{"formula": "Ag2InSn", "sg": "P4/mmm, #123", "case": "neutral indium-site vacancy (V_In), 32-atom supercell", "xc": "DFT-LDA", "remark": "doubtful", "density of states N(E) averaged over approximately E_F ± 0.4 eV [states/eV per atom]": 0.355}
{"formula": "CdSnPAs", "sg": "R3m, #160", "case": "neutral cadmium-site vacancy (V_Cd), 28-atom supercell", "xc": "DFT-LDA", "density of states N(E) averaged over approximately E_F ± 0.4 eV [states/eV per atom]": 0.293}
{"formula": "B20 PtAl", "case": "neutral aluminum-on-platinum antisite defect (Al_Pt), 32-atom supercell", "xc": "DFT (PBEsol)", "density of states N(E) averaged over approximately E_F ± 0.4 eV [states/eV per atom]": 0.178}
{"formula": "TiZrCN", "sg": "P4mm, #99", "case": "vanadium on the zirconium site (next to 5 C and 1 N), doped with 12.5% vanadium", "xc": "revTPSS", "density of states N(E) averaged over approximately E_F ± 0.4 eV [states/eV per atom]": 0.292}
{"formula": "SiGe", "sg": "C2/c", "xc": "GFN1-xTB (tight binding)", "density of states N(E) averaged over approximately E_F ± 0.4 eV [states/eV per atom]": 0.216}
{"formula": "ZrTa7C8", "sg": "P2/m", "case": "N substituting for C (site 1 of 4), 12.5% N", "xc": "DFT (PBEsol)", "density of states N(E) averaged over approximately E_F ± 0.4 eV [states/eV per atom]": 0.304}
{"formula": "TiHf2NbO8", "sg": "Pmmm", "xc": "DFT-LDA", "density of states N(E) averaged over approximately E_F ± 0.4 eV [states/eV per atom]": 0.314}
{"formula": "ordered Ta0.5Nb0.5Ru3", "sg": "P4/mmm, #123", "xc": "BLYP", "density of states N(E) averaged over approximately E_F ± 0.4 eV [states/eV per atom]": 1.060}